We ran r²SCAN on CoPdRhV (Pmmm) (remark: doubtful) and found that its theoretical bandgap energy is 0.00 eV.

We ran M11-L on oP10-B4Fe and found that its near-Fermi-level density of states (DOS, window half-width ≈ 0.2 eV) is 0.324 states/eV per atom.

When F2H4K3Tl3 (C2) (at the lattice parameters of Cs3K3H4F2) is calculated with r²SCAN, the conduction-band effective mass is 0.66 m_e.

When Al5CoRh4 (P4/mmm) is calculated with HSE, the formation energy from the elements is -1.21 eV/atom.

When NaSSeY (R3m) is calculated with r²SCAN, the volume is 24.0 Å^3/atom.

When KMgBiI6 (P312) (+1.5% biaxial strain in the (0001) plane) is calculated with GGA-PBEsol, the volume is 43.3 Å^3/atom.

When SeSnTe (C2/m) is calculated with WC (remark: doubtful: the average over energy may be far from the value at the Fermi level itself, and can even change the other way), the near-Fermi-level density of states (DOS, window half-width ≈ 0.2 eV) is 0.443 states/eV per atom.

When Cu3Fe5 (R-3m) is calculated with EAM (force field), the frequency of the lowest Γ-point optical mode (negative values denote imaginary frequencies) is 88.11 cm⁻¹.